{"formula": "corundum (aluminum oxide)", "case": "nearest-neighbor Zr_{Al}–La_{Al} pair, charge 0, spin 1/2, about C3 symmetry, nucleus: Zr with 6 O at 2.08 to 2.13 Å, part of the defect and with the most spin", "xc": "r2SCAN on HSE06 geometries", "Voronoi spin population of the atom [electrons]": 0.589}
{"formula": "hexagonal lanthana", "sg": "P-3m1", "case": "nearest-neighbor Vac_{O}–F_{O} pair, charge -3, spin 1, on the O site with 6 La at a mean 2.73 Å and the O site with 4 La at a mean 2.39 Å, about C1 symmetry, nucleus: La with 6 O at 2.31 to 2.72 Å and 1 F at 2.95 Å, 3.83 Å from the atom with the most spin", "xc": "r2SCAN on HSE06 geometries", "remark": "the ground state is unsure", "Voronoi spin population of the atom [electrons]": 0.164}
{"formula": "silicon", "case": "nearest-neighbor Ni_{i}–Se_{Si} pair, charge +1, spin 1/2, about Cs symmetry, nucleus: Si with 4 Si at 2.35 to 2.36 Å, 9.17 Å from the atom with the most spin", "xc": "HSE06", "remark": "probably depends on the cell's size", "Voronoi spin population of the atom [electrons]": 0.009, "s-projected spin magnetization within the atom's PAW sphere [electrons]": 0.002, "PAW-sphere p spin population of the atom [electrons]": 0.003}
{"formula": "zircon (ZrSiO4)", "case": "nearest-neighbor H_{i}–La_{Zr} pair, charge -1, spin 1/2, about C1 symmetry, nucleus: La with 8 O at 2.31 to 2.57 Å, part of the defect, 3.74 Å from the atom with the most spin", "xc": "DD-PBE0 on HSE06 geometries", "remark": "this charge is never the stable one", "Voronoi spin population of the atom [electrons]": 0.002}
{"formula": "4H-silicon carbide", "case": "nearest-neighbor Cl_{C}–Be_{Si} pair, 4H polytype, charge 0, spin 1/2, on the hexagonal site of C and the quasi-cubic site of Si, about C1 symmetry, nucleus: Si with 4 C at 1.88 to 1.89 Å and 1 Si at 2.63 Å, 2.63 Å from the atom with the most spin", "xc": "PBEsol on HSE06 geometries", "Voronoi spin population of the atom [electrons]": 0.052}
{"formula": "gallium(III) arsenide", "case": "nearest-neighbor Sn_{Ga}–N_{As} pair, charge 0, spin 1/2, about C3v symmetry, nucleus: Ga with 4 As at 2.46 Å, 10.39 Å from the atom with the most spin, mean of 3 alike", "xc": "PBEsol on HSE06 geometries", "remark": "a mean over unlike nuclei or directions", "Voronoi spin population of the atom [electrons]": 0.008}
{"formula": "zinc-blende boron nitride", "case": "nearest-neighbor Vac_{N}–Mg_{B} pair, charge +1, spin 1/2, about C3v symmetry, nucleus: B with 4 N at 1.55 to 1.57 Å, 2.58 Å from the atom with the most spin, mean of 3 alike", "xc": "r2SCAN on HSE06 geometries", "Voronoi spin population of the atom [electrons]": 0.003}
{"formula": "monoclinic zirconium dioxide", "sg": "P21/c", "case": "Tc_{Zr} defect, charge -3, spin 1, about C1 symmetry, nucleus: Zr with 7 O at 2.05 to 2.29 Å, 3.19 Å from the atom with the most spin", "xc": "r2SCAN on HSE06 geometries", "remark": "this charge is never the stable one; the ground state is unsure", "Voronoi spin population of the atom [electrons]": 0.005}